Computed values

We ran WC+SOC on WRh2Al (P4/mmm) and found that its average DOS within approximately ±0.2 eV of the Fermi level is 0.315 states/eV per atom and its mean Fermi velocity ⟨v_F⟩ is 5.823 10⁵ m/s.